Simulation summary

compound & symmetry & case & functional & remark & result \\
\hline
Ba$_3$AlN$_3$ & P6$_3$/m & neutral Vac$_{Ba}$, simulation box of 42 atoms & r²SCAN & doubtful: the moment doesn't fit the electron count, so bands are partly filled on this k-mesh & net spin moment of the cell 1.552 μB; largest spin moment on one atom 0.586 μB \\
CdHg$_2$SeTe$_2$ & I$\bar{4}$m2 & vanadium-on-Cd substitution, 1/5 substitution & r²SCAN & doubtful: the moment doesn't fit the electron count, so bands are partly filled on this k-mesh & net spin moment of the cell 2.75 μB; largest spin moment on one atom 2.469 μB \\
In$_2$Al$_5$P$_4$As$_3$ & R3m & neutral Vac$_{As}$ (site 3 of 3), simulation box of 42 atoms & HSE06 & doubtful & net spin moment of the cell 1 μB \\
Mg$_2$ScTaO$_6$ & R3 & neutral Vac$_{Sc}$, simulation box of 40 atoms & PBEsol & - & net spin moment of the cell 3 μB; largest spin moment on one atom 0.580 μB \\
Ba$_2$IrO$_4$ & P4/mmm & neutral Vac$_{O}$, simulation box of 28 atoms & r²SCAN & not the ground state; doubtful & net spin moment of the cell 8 μB; largest spin moment on one atom 1.337 μB \\
Mo$_2$VSnS$_8$ & P3m1 & In$_{Mo}$ (site 1 of 2), 1/6 substitution & r²SCAN & doubtful & net spin moment of the cell 3.059 μB \\
FrY$_2$F$_7$ & Cmmm & neutral Vac$_{F}$ (site 2 of 3), simulation box of 30 atoms & PBEsol & - & net spin moment of the cell 1 μB; largest spin moment on one atom 0.051 μB \\
BaH$_2$O$_7$Br$_2$ & C2/c & S$_{Br}$, 1/4 substitution & r2SCAN-L & - & net spin moment of the cell 1 μB; largest spin moment on one atom 0.221 μB \\